crystal & space group & system & theory & remark & result \\
\hline
conversion of HCl and InCl2(AsH2)(H2O) to AsH3 and InCl3(H2O) in an aqueous medium & - & un-ionized molecules at 1 M in pure water, without explicit solvation & ωB97M-V/C-PCM//B3LYP-D4 & checked against only a few measurements & ΔG_rxn at 25 °C -29.4 kJ mol⁻¹ \\
adsorbed-state dissociation Cu(CH3C(CH2)CH3)* → Cu* + CH3C(CH2)CH3* on θ-CuAl2(001) terminated by Al & - & - & harmonic transition-state theory on r²SCAN+rVV10//rev-vdW-DF2 & the same calculation in rev-vdW-DF2 missed its lab check on barriers; the surface itself rearranges; the saddle has no imaginary mode on a rigid slab; the saddle is mainly another motion than the bond's breaking & log10 of the reverse rate coefficient in s⁻¹ per surface site at 300 °C, for unit coverages of the reacting species 3.4 \\
COS on a Si(100)-(2×1) slab whose dimer atoms each carry one Cl & - & molecular adsorbate, areal density 0.85 nm⁻² & r²SCAN+rVV10 & not checked against measurements & Ead (negative values indicate attraction to the surface) -0.17 eV \\
the gas-phase dissociative ionization e⁻ + IrCp(C2Me2)(CO) → IrCp(CO)⁺ + MeC≡CMe + 2 e⁻ & - & C2Me2: 2-butyne & r²SCAN-D4//ωB97X-D3(BJ) & not checked against measurements & minimum energy thermochemically required for the reaction at 0 K 9.64 eV \\
amorphous InGaZnO4 quenched at 270 K/ps & - & O atom (bonded to 1 In, 1 Ga and 1 Zn; 2.61 Å from the defect) at an O vacancy holding one H (charge +1; as H on metal; the missing O was bonded to 1 In, 1 Ga and 1 Zn; nearest metals Ga at 1.8 Å, Zn at 1.9 Å, In at 2.2 Å, Zn at 3.2 Å and Ga at 3.2 Å) & r²SCAN & such values missed their lab check; a learned potential made the glass & ¹⁷O quadrupolar coupling constant C_Q 5.40 MHz; electric field gradient asymmetry parameter 0.05 \\
TaN-capped hcp Ru(11-20) with a thin, melt-quenched cap & - & 45×10¹⁸ atoms/m² layer, arithmetic mean of 2 samples, lateral supercell area 80 Å² & r²SCAN + Boltzmann transport & this method missed its lab check; a learned potential made the layer & 1 - p (0 for a specular surface) 0.721; surface-scattering contribution to the resistivity–thickness product per surface, thick-film limit, averaged over current directions 5.55 μΩ cm nm; (ρ − ρ_bulk)·d per surface of a thick film, current parallel to [0001] 3.11 μΩ cm nm; (ρ − ρ_bulk)·d per surface of a thick film, current parallel to [1-100] 7.99 μΩ cm nm \\
wurtzite beryllium monoxide & P6_3mc, No. 186 & Hf replacing Be, N_defect = 1e20 cm^-3, charge state +2, free-carrier scattering omitted & r²SCAN + T-matrix and Boltzmann transport & this method missed its lab check on dopants that give free carriers; rough, as an atom is too loosely held to be harmonic & mean phonon-defect scattering rate τ⁻¹ at 3 THz from the mass perturbation VM alone 180 ns⁻¹; mean phonon-defect scattering rate τ⁻¹ at 4 THz from the mass perturbation VM alone 610 ns⁻¹; mean phonon-defect scattering rate τ⁻¹ at 6 THz from the mass perturbation VM alone 74 ns⁻¹; mean phonon-defect scattering rate τ⁻¹ at 8 THz from the mass perturbation VM alone 46 ns⁻¹; mean phonon-defect scattering rate τ⁻¹ at 12 THz from the mass perturbation VM alone 47 ns⁻¹; mean phonon-defect scattering rate τ⁻¹ at 16 THz from the mass perturbation VM alone 56 ns⁻¹ \\
gas-phase ion-pair formation e⁻ + HfH(iPr)3 → HfH(iPr)2⁺ (rearranged) + iPr⁻ + e⁻ & - & - & B2GP-PLYP-D3(BJ)//ωB97X-D3(BJ) & not checked against measurements & minimum energy thermochemically required for the reaction at 0 K 8.89 eV \\
polycrystalline bcc W interconnect line with a 1 nm nonconducting liner & - & trench twice as deep as wide, 295 K, diffuse walls, grain length a third of the conductor's width & PBEsol + a Boltzmann-Landauer line model & not checked against measurements; some of the line model's inputs missed their lab checks & per-length wire resistance in a 12 nm wide trench 2280 Ω/μm \\
Al(N(CH3)2)(acac) adsorbed on Al-terminated RuAl(100) & - & acac: acetylacetonate & r²SCAN+rVV10//rev-vdW-DF2 & the same calculation in rev-vdW-DF2 missed its lab check & E_f [Al(s)/CH4(g)/H2O(g)/NH3(g)/H2(g) references] 3.31 eV \\
the gas-phase reaction WCl5 + SiH(NH2)3 → WHCl4 + SiCl(NH2)3 & - & second reactant: a molecular model of a hydride on nitride; surface modeled: silicon nitride & PBE0-D3(BJ)//ωB97X-D3(BJ) & not checked against measurements; another of the model's groups binds in the highest saddle, which may lie too low; strong spin-orbit coupling is left out & enthalpy of the doublet transition state relative to the separated reactants at 298 K 0.0 kJ mol⁻¹ \\
Si-Si bond oxidation in an aqueous medium with HO2⁻ as the oxidant (silicon represented by a Si(OH)3-SiH2OH cluster) & - & 3 additional explicit water molecules, 1 M etchant, stepwise oxidation, alternative to the lowest pathway found & ωB97M-V/C-PCM//B3LYP-D4 & this method missed its lab check & Gibbs free energy barrier at 25 °C (largest rise from the reactants or any preceding minimum) 28.1 kJ mol⁻¹ \\
gaseous W(CO)4(SMe2)⁺ & - & doublet, cation of: tetracarbonyl(dimethyl sulfide)tungsten & ωB97X-D3(BJ) & - & highest Hirshfeld spin population among the CO ligands 0.17; Hirshfeld spin population on the dimethyl sulfide ligand 0.02 \\
diamond (carbon) & - & diffusion of interstitial Br, path: the lowest for long-range travel, charge +1 & r²SCAN & this method missed its lab check & migration volume (positive if pressure raises the barrier) 0.2 Å^3; lowest slope of migration energy vs. tensile biaxial strain in the (001) plane among hop orientations -45 meV/%; biaxial strain sensitivity of the activation energy for migration, (001) plane, tension positive, signed maximum over orientations 7 meV/%; minimum strain derivative of the migration barrier over orientations, uniaxial stress along [110] (tensile strain positive) -278 meV/%; largest (most positive) strain coefficient of the migration energy among orientations, under uniaxial tension along [110] 285 meV/% \\
beta-trisilicon tetranitride & - & O replacing N neighboring an O interstitial, net charge -3, at the N lattice position having 3 Si atoms 1.73 to 1.74 Å away & r²SCAN & - & Bader charge on a single Si atom at 1.3 Å from the defect centre 2.96 e; Bader charge on a single Si atom at 1.4 Å from the defect centre 3.12 e; Bader charge on a single Si atom at 2.2 Å from the defect centre 1.79 e; Bader charge on a single N atom at 2.6 Å from the defect centre -2.26 e; average Bader charge of 2 N atoms 2.7 Å from the defect center -2.30 e; Bader charge on a single N atom at 2.8 Å from the defect centre -2.26 e \\
alpha-quartz silicon(IV) oxide & P3_221, No. 154 & Hf replacing Si neighboring a H interstitial, spin-polarized, total moment 1 μB at charge state 0 and 0 μB at charge state -1, not the lowest-energy structure but a metastable one at charge state -1 & r²SCAN + one-dimensional multiphonon theory with HSE06 coupling & one charge is never the lowest (negative U); one vibration describes it poorly; other routes probably dominate; depends on where the coupling is taken; such values missed their lab check badly, and real capture can be far faster & σp(T = 300 K) for direct multiphonon capture of a hole at a defect of charge -1 2.1e-18 cm² \\